Calculated properties

| compound | space group | method | calculated bandgap energy E_g from HISS [eV] | calculated excess of the smallest direct bandgap over the fundamental bandgap at the HISS level [eV] | expt. |
|---|---|---|---|---|---|
| Cu2CdTiS4 | Pc | HISS | 2.42 | 0.13 | - |
| BeSiP2 | Pna21, no. 33 | HISS | 2.21 | 0.20 | - |
| wurtzite ZnSe | - | HISS | 2.90 | 0.00 | band gap 2.8 eV (wurtzite) |
| ZnAl3GeN5 | P1, no. 1 | HISS | 5.54 | 0.00 | - |
| AlSiCN | P3m1 | HISS | 4.99 | 1.18 | - |
| zinc-blende GeC | F-43m | HISS | 2.84 | 2.41 | - |
| ZnGaON | R3m, no. 160 | HISS | 3.30 | 0.00 | - |
| chalcopyrite MgSnP2 | - | HISS | 2.52 | 0.00 | - |